## bare (0001)-oriented ruthenium surface, ordered monolayer of the carboxylic acid C9H18O2 (R-COOH → RCOO* + ½ H2, R = octyl), Γ = 3.97 molecules nm⁻², 1/cell
rev-vdW-DF2 results
remark: this kind of calculation missed its lab check; such tilts were far too large
θ_tilt of the chains (vs surface normal): 49 °

## bare (110)-oriented molybdenum surface, ordered monolayer of the phosphonic acid C12H27O3P (R-PO(OH)2 → RPO3H* + ½ H2, R = dodecyl), Γ = 3.58 molecules nm⁻², 1/cell
rev-vdW-DF2 results
remark: this kind of calculation missed its lab check; such tilts were far too large
θ_tilt of the chains (vs surface normal): 53 °

## bare (110)-oriented tungsten surface, ordered monolayer of the carboxylic acid C19H38O2 (R-COOH → RCOO* + ½ H2, R = octadecyl), Γ = 4.72 molecules nm⁻², 1/cell
rev-vdW-DF2 results
remark: this kind of calculation missed its lab check; such tilts were far too large
θ_tilt of the chains (vs surface normal): 33 °

## bare (100)-oriented copper surface, ordered monolayer of the phosphonic acid C10H6F17O3P (R-PO(OH)2 → RPO3H* + ½ H2, R = 1H,1H,2H,2H-perfluorodecyl), Γ = 3.16 molecules nm⁻², 1/cell
rev-vdW-DF2 results
remark: this kind of calculation missed its lab check; such tilts were far too large
θ_tilt of the chains (vs surface normal): 43 °

## bare (111)-oriented silver surface, ordered monolayer of the thiol C6H5F9S (R-SH → RS* + ½ H2, R = 1H,1H,2H,2H-perfluorohexyl), Γ = 3.47 molecules nm⁻², 1/cell
rev-vdW-DF2 results
remark: this kind of calculation missed its lab check; without the metal adatoms that real thiolates bind; such tilts were far too large
θ_tilt of the chains (vs surface normal): 39 °

## bare (0001)-oriented cobalt surface, ordered monolayer of the phosphonic acid C11H23O3P (R-PO(OH)2 → RPO3H* + ½ H2, R = undec-10-enyl), Γ = 4.76 molecules nm⁻², 1/cell
rev-vdW-DF2 results
remark: this kind of calculation missed its lab check; such tilts were far too large
θ_tilt of the chains (vs surface normal): 18 °

## bare m-HfO2(001) surface, ordered monolayer of the carboxylic acid C11H5F17O2 (R-COOH → RCOO* + H*, R = 1H,1H,2H,2H-perfluorodecyl, H* on a surface anion), Γ = 3.79 molecules nm⁻², 1/cell
rev-vdW-DF2 results
remark: this kind of calculation missed its lab check; such tilts were far too large; includes a rearrangement of the surface
θ_tilt of the chains (vs surface normal): 19 °

## bare Cu2O(111) surface, ordered monolayer of the thiol C11H22S (R-SH → RS* + H*, R = undec-10-enyl, H* on a surface anion), Γ = 3.23 molecules nm⁻², 1/cell
rev-vdW-DF2 results
remark: this kind of calculation missed its lab check; such tilts were far too large; a non-stoichiometric surface may be more stable; includes a rearrangement of the surface
θ_tilt of the chains (vs surface normal): 51 °